First-principles data

r²SCAN+rVV10 predicts that a surface O atom (bonded to 2 Hf, and to Al of the adsorbate; 0.1 Å below the adsorbate-free surface's top heavy atom; one of 2 alike) beside intact adsorbed AlCl3 on bare (001) surface of monoclinic HfO<sub>2</sub> (adsorbed at an areal density of 0.95/nm²) (remark: the surface is metastable, as it has a lower form; at best metastable, as a reacted form is lower) has a shortest bond length O-Hf of 2.10 Å, a longest bond length O-Hf of 2.40 Å and a bond length O-Al (to the adsorbate) of 1.83 Å.